Simulation summary

formula & case & functional & remark & La dopant formation energy with hexagonal La$_2$O$_3$ as source and monoclinic HfO$_2$ as sink [eV per La] & doping-induced change in the vacuum level difference (dopant-side surface minus opposite surface) [eV] \\
\hline
a free-standing (-111) film of 6 cation layers cut from monoclinic (P21/c) Hf0.5Zr0.5O2 & Hf and Zr in alternate planes, 2×1 cell, bare, doped with 2 La for Hf and 1 O vacancy per 88 Å² cell, dopants in the second cation layer & r²SCAN on r²SCAN+rVV10 geometries & not checked against measurements & 1.012 & -0.16 \\